{"compound": "hydroxylated α-Al2O3(0001) surface with 15.3 bridging OH groups per nm²", "system": "surface Al atom (bonded to 5 O; 1.4 Å below the adsorbate-free surface's top heavy atom) beside the adsorbed product of the step O-H* + MoF6 → O-MoF5* + HF, surface coverage 0.73 nm⁻²", "method": "r2SCAN on r2SCAN+rVV10 geometries", "remark": "the product may have lower forms", "Bader charge of Al (ground state) [e]": 2.50, "Bader charge of Al (with the core hole, counting its charge) [e]": 2.97}
{"compound": "clean (10-10)-oriented AlN surface", "system": "surface Al atom (bonded to 3 N, and to Cl of the adsorbate; level with the adsorbate-free surface's top heavy atom; Al-N 1.84 to 1.91 Å, Al-adsorbate Cl 2.29 Å; one of 2 alike) beside intact adsorbed HfCl4, surface coverage 1.08 nm⁻²", "method": "r2SCAN on r2SCAN+rVV10 geometries", "Bader charge of Al (ground state) [e]": 2.40, "Bader charge of Al (with the core hole, counting its charge) [e]": 2.62}